Ga4BP5 (space group I-4m2) by PET-OMat-S+D3(BJ) (machine-learned potential) => lowest Γ-point phonon frequency excluding acoustic modes (imaginary reported as negative) 79.15 1/cm
CaPt2SiGe (space group I4mm) by SevenNet-l3i5 (machine-learned potential) => lowest Γ-point phonon frequency excluding acoustic modes (imaginary reported as negative) 46.88 1/cm
NaGaSe2 (space group I-42d) by DFT (PBEsol) => lowest Γ-point phonon frequency excluding acoustic modes (imaginary reported as negative) 50.56 1/cm, ε∞ (isotropic average) 5.634, mean long-wavelength refractive index 2.374
rock-salt titanium(IV) carbide, uniaxial [001] strain of +1.5% by DFT-LDA => lowest Γ-point phonon frequency excluding acoustic modes (imaginary reported as negative) 514.9 1/cm
AgCuFe2O4 (space group P-6m2) by DFT (r2SCAN) (remark: doubtful: it relaxed to a cell whose proportions differ from the given one's by over 8%) => lowest Γ-point phonon frequency excluding acoustic modes (imaginary reported as negative) 39.76 1/cm
Li5Cu (space group P4/mmm), cell parameters taken from Ag5Cu by hybrid DFT (HSE06) => lowest Γ-point phonon frequency excluding acoustic modes (imaginary reported as negative) 72.32 1/cm
Ge2BiSbSe5 (space group R3m) by r2SCAN+rVV10 => lowest Γ-point phonon frequency excluding acoustic modes (imaginary reported as negative) 27.22 1/cm
WC-type tantalum(IV) carbide, shear strain of +1.12% between the [11-20] and [1-100] directions by DFT (r2SCAN) => lowest Γ-point phonon frequency excluding acoustic modes (imaginary reported as negative) 484.3 1/cm